DFT results

[mBJ] Sn3HfS5Se3 [R3m]: conduction-band effective mass = 0.47 m_e
[revTPSS] Pb5SSe3Te [I4mm]: conduction-band effective mass = 0.56 m_e